DFT results

CsLi2I2Cl (Cmcm) by r²SCAN+rVV10 → distance to the next valence band 0.00 eV
Pd2Pt5Sb (Pbam, no. 55) by r²SCAN → electrons per atom (filled shells, Pd 4d) 9.3, band centre from the Fermi level (filled shells, Pd 4d) -2.97 eV, electrons per atom (filled shells, Pt 5d) 9.0, band centre from the Fermi level (filled shells, Pt 5d) -3.17 eV, electrons per atom (filled shells, Sb 5s) 1.6, band centre from the Fermi level (filled shells, Sb 5s) -10.67 eV
Cs2RaNb2O7 (C2/m) by r²SCAN → mean electron effective mass 1.00 electron masses
GdNi2Sn2 (P4/nmm, no. 129) by r²SCAN → mean Bader charge (Gd) 1.60 e, mean Bader charge (Ni) -0.65 e, mean Bader charge (Sn) -0.15 e